MgTiCu4In2 [P4/mmm], Pd substituting for Cu, 1 in 16 by r2SCAN+SOC (remark: doubtful: it includes the strain energy of another functional's geometry) → substitution energy E_sub -1.09 eV
Sc5Se4 [I4/m], Br substitutional on Se, 1/12 substitution by BEEF-vdW (remark: doubtful: it includes the strain energy of another functional's geometry) → substitution energy E_sub 1.27 eV
AgCaCuY [F-43m], Zn substitutional on Ag, 1/8 substitution by SG4 → substitution energy E_sub -0.02 eV
GePdSc [P31m], As substitutional on Ge (next to 6 Pd and 3 Sc), 1/9 substitution by OFR2 (remark: doubtful: it includes the strain energy of another functional's geometry) → substitution energy E_sub -0.26 eV
MgLaAgIn [F-43m], Pb substituting for In, 1 in 8 by PET-OMat-S (machine-learned potential) → substitution energy E_sub -0.07 eV
UCoGa5 [P4/mmm], Ir substituting for Co, 1 in 4 by PET-OMat-S (machine-learned potential) → substitution energy E_sub -0.77 eV
LT-GePtTi, Mg substitutional on Ti, 1/8 substitution by LDA (remark: doubtful: it includes the strain energy of another functional's geometry) → substitution energy E_sub 1.60 eV
MgO16W4Zn3 [P2], Se substitutional on O (site 8 of 8), 1/32 substitution by GGA-PBEsol → substitution energy E_sub 4.54 eV
chalcopyrite zinc germanium arsenide, Pt substitutional on Ge, 1/8 substitution by optB86b-vdW (remark: doubtful: it includes the strain energy of another functional's geometry) → substitution energy E_sub 0.79 eV
In5Sn3 [P4/mmm], Ag substituting for In (site 1 of 3), 1 in 20 by r2SCAN+SOC (remark: doubtful: it includes the strain energy of another functional's geometry) → substitution energy E_sub 0.24 eV
Ga3In3PSb5 [Cm], Hg substitutional on In (next to 1 P and 3 Sb), 1/9 substitution by HSE06 → substitution energy E_sub 0.99 eV
AsHgS3Tl [Cmce], Au substitutional on Hg, 1/4 substitution by HSE06 (remark: doubtful: it includes the strain energy of another functional's geometry) → substitution energy E_sub 1.23 eV
AcNa2SbTe4 [P2/m], Bi substitutional on Te (next to 2 Ac, 3 Na and 1 Sb), 1/16 substitution by HSE06 (remark: doubtful: it includes the strain energy of another functional's geometry) → substitution energy E_sub 2.36 eV
InPd2S3 [P-3m1], Pb substitutional on In, 1/6 substitution by GGA-PBEsol → substitution energy E_sub 0.40 eV
sulfur trioxide (SO3) [P2_1/c], Fe substitutional on S, 1/8 substitution by rVV10 → substitution energy E_sub 0.89 eV
CoPt3 [Pm-3m], Be substituting for Co, 1 in 8 by AM05 (remark: doubtful: it includes the strain energy of another functional's geometry) → substitution energy E_sub -0.94 eV